Calculated properties

Compound & Case & Functional & Remark & ε_vert(-2 → -3) − E_VBM(monolayer WS2) [eV] & Lattice relaxation energy following the vertical -2 → -3 transition [eV] & ε_vert(-3 → -2) − E_VBM(monolayer WS2) [eV] & Lattice relaxation energy following the vertical -3 → -2 transition [eV] & 1D configuration coordinate offset ΔQ, charge states -2/-3 [amu^½ Å] \\
\hline
tungsten vacancy near the interface of amorphous HfO2 on monolayer WS2 & depth 3.1 Å in the WS2 monolayer from interface 2, 6 S neighbours & HSE06+D3(BJ) & one site in one model; the carrier is trapped on other atoms nearby; this method missed its lab check & 2.06 & 0.27 & 1.63 & 0.16 & 2.2 \\